AlB2-type TiB2 was studied in DFT (r2SCAN), where its mean on site force constant (Ti) equals 305 N/m and its mean on site force constant (B) equals 307 N/m.

tetragonal MnZrSnO6 (#102) was studied in r2SCAN+U, where its mean on site force constant (Mn) equals 415 N/m, its mean on site force constant (Zr) equals 318 N/m, its mean on site force constant (Sn) equals 390 N/m and its mean on site force constant (O) equals 222 N/m.

Within DFT (r2SCAN), trigonal Ho2O2(CN2) (#164) is found to have a mean on site force constant (Ho) of 258 N/m, a mean on site force constant (C) of 873 N/m, a mean on site force constant (O) of 210 N/m and a mean on site force constant (N) of 492 N/m.

Within r2SCAN+U, orthorhombic FeBO3 (#62) is found to have a mean on site force constant (Fe) of 232 N/m, a mean on site force constant (B) of 588 N/m and a mean on site force constant (O) of 331 N/m.

rhombohedral Sr2Pd3O8 (#166) was studied in DFT (r2SCAN), where its mean on site force constant (Sr) equals 149 N/m, its mean on site force constant (Pd) equals 558 N/m and its mean on site force constant (O) equals 209 N/m.

orthorhombic CaMgAu (#62) was studied in DFT (r2SCAN), where its mean on site force constant (Ca) equals 58 N/m, its mean on site force constant (Mg) equals 62 N/m and its mean on site force constant (Au) equals 58 N/m.

Within DFT (r2SCAN), tetragonal Mn3Ge (I4/mmm) is found to have a mean on site force constant (Mn) of 146 N/m and a mean on site force constant (Ge) of 149 N/m.

Within DFT (r2SCAN), monoclinic CaMgF4 (#15) is found to have a mean on site force constant (Ca) of 154 N/m, a mean on site force constant (Mg) of 187 N/m and a mean on site force constant (F) of 109 N/m.